| Compound | Symmetry | Case | Functional | Result | measured |
|---|---|---|---|---|---|
| La2Au3In5 | Cmc21 | - | r2SCAN | density ρ 9.98 g/cc; energy relative to competing phases -4 meV/atom; atomisation energy per atom 3.69 eV/atom; N(E_F) 0.42 per eV per atom | - |
| O6Si2W | #121 | - | r²SCAN+U | density ρ 2.78 g/cc; energy relative to competing phases 241 meV/atom | - |
| AsHf | #160 | - | r²SCAN+rVV10 | density ρ 10.74 g/cc; energy relative to competing phases 46 meV/atom; atomisation energy per atom 6.00 eV/atom; N(E_F) 0.17 per eV per atom | - |
| LaB3 | C2/c | - | revTPSS | density ρ 5.58 g/cc; N(E_F) 0.25 per eV per atom | - |
| Ga2Ge2SSe | #156 | - | r²SCAN+D4 | density ρ 4.73 g/cc; energy relative to competing phases 33 meV/atom | - |
| As2P4Si4W | #187 | - | rev-vdW-DF2 | density ρ 4.26 g/cc; energy relative to competing phases 36 meV/atom | - |
| La3N4Y | #217 | - | r2SCAN | density ρ 6.62 g/cc; energy relative to competing phases 42 meV/atom; atomisation energy per atom 5.98 eV/atom | - |
| AsO3Y | #33 | - | r²SCAN+rVV10 | density ρ 5.17 g/cc; atomisation energy per atom 5.76 eV/atom | - |
| IrSn | P-62m | - | r2SCAN | density ρ 12.99 g/cc; atomisation energy per atom 5.43 eV/atom; N(E_F) 0.19 per eV per atom | - |
| B1 BaO | - | - | r2SCAN | density ρ 5.98 g/cc; energy relative to competing phases -511 meV/atom; atomisation energy per atom 5.20 eV/atom | density 6.02 g/cm³ (halite type), cohesive energy 5.23 eV per atom (298 K) |
| Ag2AsBiNi2O12V2 | #9 | - | r²SCAN+U | density ρ 5.95 g/cc; energy relative to competing phases 18 meV/atom | - |
| GeLu3Se2 | #71 | - | r²SCAN+rVV10 | density ρ 9.23 g/cc; energy relative to competing phases -24 meV/atom; atomisation energy per atom 5.53 eV/atom; N(E_F) 0.24 per eV per atom | - |
| Nb5PbTi2Zr2 | #123 | - | PBEsol | density ρ 8.40 g/cc; N(E_F) 1.13 per eV per atom | - |
| FeSeTe | #31 | - | r²SCAN+rVV10 | density ρ 7.82 g/cc; energy relative to competing phases 61 meV/atom; atomisation energy per atom 3.57 eV/atom | - |
| La4Li6Se7 | #166 | - | r²SCAN+rVV10 | density ρ 4.93 g/cc; energy relative to competing phases 16 meV/atom; atomisation energy per atom 4.48 eV/atom; N(E_F) 0.22 per eV per atom | - |
| NO3Sc4 | #139 | non-spin-polarized | r2SCAN | density ρ 4.52 g/cc; N(E_F) 0.322 per eV per atom | - |
| Ag2Hg3Ge3S6 | I-4m2 | - | r²SCAN+rVV10 | density ρ 6.63 g/cc; energy relative to competing phases 87 meV/atom; atomisation energy per atom 2.97 eV/atom; N(E_F) 0.15 per eV per atom | - |
| B11Mg6N2 | #166 | - | r2SCAN | density ρ 2.58 g/cc; energy relative to competing phases 128 meV/atom; atomisation energy per atom 4.92 eV/atom; N(E_F) 0.26 per eV per atom | - |
| Ge2Nb2V | #127 | - | r2SCAN | density ρ 7.93 g/cc; energy relative to competing phases 77 meV/atom; atomisation energy per atom 5.49 eV/atom; N(E_F) 0.41 per eV per atom | - |
| Y2Au6Cd | Immm | - | r2SCAN | density ρ 13.41 g/cc; energy relative to competing phases 41 meV/atom; atomisation energy per atom 3.95 eV/atom; N(E_F) 0.35 per eV per atom | - |
| TiW3 | #166 | - | r2SCAN | density ρ 15.66 g/cc; energy relative to competing phases 38 meV/atom; atomisation energy per atom 7.19 eV/atom; N(E_F) 0.71 per eV per atom | - |
| Br3OTa | #11 | - | r2SCAN | density ρ 4.23 g/cc; atomisation energy per atom 4.61 eV/atom | - |
| Cs2INO3 | #62 | - | r2SCAN | density ρ 3.99 g/cc; energy relative to competing phases 19 meV/atom; atomisation energy per atom 3.53 eV/atom | - |
| AgCuO3 | #9 | - | r2SCAN | density ρ 6.49 g/cc; atomisation energy per atom 3.35 eV/atom | - |
| AsPTa | #12 | - | r2SCAN | density ρ 9.31 g/cc; energy relative to competing phases 53 meV/atom; atomisation energy per atom 5.34 eV/atom; N(E_F) 0.03 per eV per atom | - |
| BaLa2Te5Zn | #140 | - | r2SCAN | density ρ 6.14 g/cc; energy relative to competing phases 45 meV/atom; atomisation energy per atom 4.12 eV/atom | - |
| RbTaO3 | Fd-3m | - | r2SCAN | density ρ 6.84 g/cc; energy relative to competing phases 7 meV/atom; atomisation energy per atom 6.29 eV/atom | - |
| As2Cs2O16SnTiW2 | #1 | - | r2SCAN | density ρ 4.50 g/cc; energy relative to competing phases 41 meV/atom; atomisation energy per atom 5.30 eV/atom | - |
| Zr2CO | C2/c | - | r2SCAN | density ρ 6.92 g/cc; energy relative to competing phases 45 meV/atom; atomisation energy per atom 7.40 eV/atom; N(E_F) 0.30 per eV per atom | - |
| Rb3KBa4Ti4Nb4O24 | P3m1 | - | r2SCAN | density ρ 5.47 g/cc; energy relative to competing phases 18 meV/atom; atomisation energy per atom 6.16 eV/atom | - |
| CdIn3Sn2 | #123 | - | r2SCAN | density ρ 7.36 g/cc; atomisation energy per atom 2.36 eV/atom; N(E_F) 0.44 per eV per atom | - |
| NaCuO2 | Pmmn | - | r²SCAN+U | density ρ 4.40 g/cc; energy relative to competing phases 15 meV/atom | - |